Simulation summary

Compound, Symmetry, System, Method, Remark, Result
InB4AlSb6, "Cm, #8", -, GGA-PBE, -, atomic volume 22.9 Å^3/atom
TiVO4, -, "nanosheet, biaxially strained in plane by +1.6%", LDA+U, -, net spin moment 0.17 μB per atom
HfZrVN3, "P3m1, #156", -, SCAN, doubtful, DOS near E_F (about ±0.2 eV) 0.482 states/eV per atom
Ta2CN, "P-6m2, #187", [0001] axis strained uniaxially by +1.2%, SevenNet-0 (machine-learned potential), -, lowest optical phonon frequency at Γ (imaginary shown as negative) 85.53 cm⁻¹